r²SCAN+rVV10 predicts that Li4Hf3S8 in R-3m has a density of 4.91 g/cm³, an energy above competing phases of 75 meV/atom and a cohesive energy of 5.09 eV/atom.
r²SCAN predicts that tetragonal CaSc2Ti2Rh5 in No. 123 has a density of 7.42 g/cm³, an energy above competing phases of 6 meV/atom, a cohesive energy of 5.54 eV/atom and a states at Fermi level of 0.46 per eV per atom.
r²SCAN predicts that trigonal Co7Ni2 in No. 162 has a density of 9.15 g/cm³, an energy above competing phases of 32 meV/atom, a cohesive energy of 4.70 eV/atom and a states at Fermi level of 0.89 per eV per atom.
r²SCAN predicts that orthorhombic NbRu in No. 71 (no spin) has a density of 10.21 g/cm³, a cohesive energy of 6.67 eV/atom and a states at Fermi level of 0.616 per eV per atom.
r²SCAN predicts that hexagonal Ta3AlC2 in No. 194 has a density of 12.45 g/cm³, an energy above competing phases of -15 meV/atom, a cohesive energy of 7.77 eV/atom and a states at Fermi level of 0.07 per eV per atom. Experiment gives it a density of 12.2 g/cm³ (theoretical density from lattice parameters).
r²SCAN gives Ta2CoB2 in P4/mbm a density of 13.16 g/cm³, an energy above competing phases of 18 meV/atom, a cohesive energy of 7.31 eV/atom and a states at Fermi level of 0.31 per eV per atom.
r²SCAN+rVV10 gives orthorhombic La2CrN3 in No. 71 a density of 6.79 g/cm³, an energy above competing phases of 44 meV/atom, a cohesive energy of 5.75 eV/atom and a states at Fermi level of 0.24 per eV per atom.
rev-vdW-DF2 predicts that trigonal Ga2As2Te5 in No. 164 has a density of 6.29 g/cm³, an energy above competing phases of 81 meV/atom and a states at Fermi level of 0.50 per eV per atom.
r²SCAN+U gives Al2V4O9 in C2/c a density of 4.63 g/cm³ and an energy above competing phases of 30 meV/atom.
r²SCAN+U gives triclinic Li5Mn9TiO20 in No. 1 a density of 4.19 g/cm³, an energy above competing phases of 16 meV/atom and a states at Fermi level of 0.03 per eV per atom.
r²SCAN gives Li4Sc2O5 in Cmmm a density of 2.92 g/cm³, an energy above competing phases of 30 meV/atom and a cohesive energy of 5.47 eV/atom.
r²SCAN gives Cd5ZnO6 in P31m a density of 6.49 g/cm³, an energy above competing phases of 69 meV/atom and a cohesive energy of 3.22 eV/atom.
r²SCAN predicts that orthorhombic Fe5CoGa2 in No. 55 has a density of 8.21 g/cm³, an energy above competing phases of 24 meV/atom, a cohesive energy of 4.35 eV/atom and a states at Fermi level of 0.37 per eV per atom.
r²SCAN gives monoclinic Hf16Ti16C32O in No. 8 (no spin) a density of 9.10 g/cm³, a cohesive energy of 7.51 eV/atom and a states at Fermi level of 0.155 per eV per atom.
r²SCAN gives double perovskite Ca2MnReO6 in No. 14 a density of 5.93 g/cm³, an energy above competing phases of 5 meV/atom and a cohesive energy of 5.71 eV/atom.
r²SCAN gives monoclinic BiNb2O6 in No. 12 a density of 6.37 g/cm³, an energy above competing phases of 115 meV/atom, a cohesive energy of 5.98 eV/atom and a states at Fermi level of 0.13 per eV per atom.